Computed values

4H-SiC [P63mc], Ga on Si's site next to S on C's site, in its lowest form at each charge; DFT-HSE06 (remark: not checked against measurements); change in formation energy at a hydrostatic volume change of -1.5% (charge 0) 308 meV; change in formation energy at a hydrostatic volume change of +1.5% (charge 0) -302 meV; change in formation energy at -2% biaxial strain in the (001) plane (charge 0) 803 meV; change in formation energy at +2% biaxial strain in the (001) plane (charge 0) -820 meV; change in formation energy at -1% strain under uniaxial stress along [100] in the most favourable orientation (charge 0) 145 meV; change in formation energy at +1% strain under uniaxial stress along [100] in the most favourable orientation (charge 0) -174 meV